First-principles data

1. monoclinic hafnia [P2_1/c], interstitial Ti, N↑ − N↓ equivalent to 0 μB at q = 0 and 1 μB at q = -1: HSE06 (remark: the spin is unsure) total mass-weighted distortion ΔQ (0/-1) 4.56 amu^½ Å, largest shift in atomic position between the relaxed 0 and -1 charge states 0.48 Å